Calculations on a free-standing (101) slab of polar orthorhombic (Pca21) ZrO2 with 8 cation layers (polar axis ∥ c, biaxial strain ε = +1.5%, uncapped) with r²SCAN+rVV10 (remark: not checked against measurements; includes the effect of the field from its faces' net charge; it may have no barrier to the lower form; only metastable) yield an excess stress per face along the cell's 5.14 Å edge (positive if tensile) of -4.88 N/m and an excess stress per face perpendicular to the cell's 5.14 Å edge (positive if tensile) of 0.03 N/m.